Calculated properties

When a substitutional silver impurity at the titanium site (Ag_Ti) in FeB-type titanium monosilicide (1/16 substitution) is calculated with r²SCAN+SOC, the density of states within about 0.4 eV of the Fermi level is 0.431 states/eV per atom.
When a neutral Nb-on-W antisite in Nb2WSi3C6 in P3m1 (48-atom cell) is calculated with PBEsol, the density of states within about 0.4 eV of the Fermi level is 0.261 states/eV per atom.
When Zr12V11BiC4 in R3m is calculated with TM, the density of states within about 0.4 eV of the Fermi level is 1.233 states/eV per atom.
When Mo substituting for Si in TaSi2 in P3212 (1 in 18) is calculated with mBEEF, the density of states within about 0.4 eV of the Fermi level is 0.338 states/eV per atom.
When Al5ScAs5Se in P1 is calculated with HISS, the density of states within about 0.4 eV of the Fermi level is 0.122 states/eV per atom and the energy of mixing from Sc6As5Se and Al6As5Se in the C2/m structure is 38.68 meV/atom.
We ran r2SCAN on Cu3Pt in Pm-3m and found that its density of states within about 0.4 eV of the Fermi level is 0.465 states/eV per atom.
When a substitutional tungsten impurity at the tantalum site (W_Ta) in NbTaCAs in P6_3mc (1/8 substitution) is calculated with r²SCAN+SOC, the density of states within about 0.4 eV of the Fermi level is 0.339 states/eV per atom.
We ran LDA on Al4Rh2Ir in Cmmm and found that its density of states within about 0.4 eV of the Fermi level is 0.364 states/eV per atom.